DFT results

formula	functional	remark	log10 of the high-pressure-limit rate constant (cm³ molecule⁻¹ s⁻¹) at 100 °C	log10 of the high-pressure-limit rate constant (cm³ molecule⁻¹ s⁻¹) at 200 °C	log10 of the high-pressure-limit rate constant (cm³ molecule⁻¹ s⁻¹) at 300 °C	log10 of the high-pressure-limit rate constant (cm³ molecule⁻¹ s⁻¹) at 400 °C
the gas-phase silylation Zn(C2H5)2 + SiH2Cl2 → Zn(SiHCl2)(C2H5) + C2H6	transition-state theory with Eckart tunneling on ωB97M-V//ωB97X-D3(BJ)	not checked against measurements	-35.8	-31.5	-28.6	-26.6
the gas-phase protolysis MoO2Br2 + HN(CH3)2 → MoO2(N(CH3)2)Br + HBr	transition-state theory with Eckart tunneling on PW6B95-D3(BJ)//ωB97X-D3(BJ)	the same calculation in ωB97M-V missed its lab check on rates	-20.7	-19.4	-18.5	-17.8